Simulation summary

Compound & System & Method & Remark & Result \\
\hline
interstitial O in amorphous InGaZnO4 (cooled at 270 K/ps) & at a site where it rests at charge 0 as a peroxide ion, with O bonded to Zn at 2.00 Å, In at 2.07 Å, Ga at 2.30 Å, and O bonded to Ga at 1.95 Å, In at 2.31 Å, In at 2.56 Å & r2SCAN & a learned potential made the glass; not checked against measurements, and a related check on crystals missed; a single hole may be bound too weakly; one site in one model; includes a lasting rearrangement of the glass & effective correlation energy U -0.26 eV \\
O3≡Si• dangling bond near the SiO$_2$/Si(001) interface & 3.1 Å into the amorphous SiO2 from interface 1 & r2SCAN & one site in one model; the same calculation in HSE06 missed its lab check & effective correlation energy U (charge 0) 1.44 eV \\
Si on C's site near the interface of SiO2 on the polar faces of 4H-SiC & 6.4 Å into the 4H-SiC from interface 1, the Si face, (0001), of 4H-SiC against SiO2, at a site bonded to 4 Si & HISS & one site in one model; the same calculation in HSE06 missed its lab check & effective correlation energy U (charge +1) 0.68 eV \\
interstitial H near the interface of orthorhombic Hf0.5Zr0.5O2(100) on amorphous SiO2 & 4.0 Å into the orthorhombic Hf0.5Zr0.5O2 from interface 2, bonded to 1 O at charge +1, bonded to 2 Hf + 1 Zr at charge -1 & HISS & one site in one model; the H stays a proton, with its electrons on the stack's own atoms; the same calculation in HSE06 missed its lab check & effective correlation energy U (charge 0) -2.09 eV \\
oxygen vacancy near the a-Al$_2$O$_3$/β-Ga$_2$O$_3$($\bar{2}$01) interface & 0.8 Å into the β-Ga2O3 from interface 2, at a site bonded to 3 Ga & HSE06 & one site in one model; includes a wider rearrangement of the stack; this method missed its lab check & effective correlation energy U (charge +1) -0.97 eV \\
an N dangling bond (backed by two Si) near the interface of SiO2 on Si3N4 & 6.0 Å into the amorphous Si3N4 from interface 2 & r2SCAN & one site in one model; the same calculation in HSE06 missed its lab check & effective correlation energy U (charge 0) 1.47 eV \\
peroxide O-O dimer (self-trapped holes, defect charge +2) in amorphous Ga-Zn-O (5:1 Ga:Zn) & on atoms within a few Å of an O site at the top of the valence band, originally bonded to Ga at 1.75 Å, Ga at 1.79 Å & DD-PBE0 & a learned potential made the glass; not checked against measurements, and a related check on crystals missed; a single hole may be bound too weakly; one site in one model & effective correlation energy U -0.33 eV \\
O-site N dopant in amorphous InGaZnO (In/Ga/Zn = 10/1/1) & at an O site originally bonded to In at 2.01 Å, In at 2.12 Å, In at 2.14 Å & r2SCAN & a learned potential made the glass; not checked against measurements, and a related check on crystals missed; a single hole may be bound too weakly; one site in one model & effective correlation energy U 0.41 eV \\
a Si dangling bond (backed by three Si) near the interface of HfSiO4 on Si(001) & 0.6 Å into the Si from interface 2, the lower (001) face of Si against HfSiO4 & HISS & one site in one model; the same calculation in HSE06 failed its lab check & effective correlation energy U (charge 0) 1.01 eV \\
near-interfacial H_i defect in an a-ZrO$_2$/a-Al$_2$O$_3$ stack & 2.7 Å into the amorphous Al2O3 from interface 1, bonded to 1 O at charge +1, bonded to 1 Al at charge -1 & TASK & one site in one model; the same calculation in HSE06 missed its lab check & effective correlation energy U (charge 0) -3.53 eV \\
N_O defect in amorphous In$_2$O$_3$ & at an O site originally bonded to In at 2.06 Å, In at 2.13 Å, In at 2.21 Å, In at 2.44 Å & DD-PBE0 & a learned potential made the glass; not checked against measurements, and a related check on crystals missed; a single hole may be bound too weakly; one site in one model & effective correlation energy U -0.63 eV \\
N on O's site in amorphous In-Ga oxide (In:Ga = 2:1) & at an O site originally bonded to In at 2.08 Å, In at 2.14 Å, In at 2.15 Å, In at 2.40 Å & HSE06 & a learned potential made the glass; not checked against measurements, and a related check on crystals missed; a single hole may be bound too weakly; one site in one model & effective correlation energy U 0.58 eV \\